r2SCAN on HSE06 geometries run on anatase (TiO2), Ge substitutional on Ti (Ge_Ti), charge +1, spin 1/2, about Cs symmetry, nucleus: Ti with 6 O at 1.83 to 2.09 Å, 2.09 Å from the atom with the most spin finished: ⁴⁷Ti QCC = 21.6 MHz, ∫(ρ↑ − ρ↓) dV over the atom's Voronoi cell = -0.023 electrons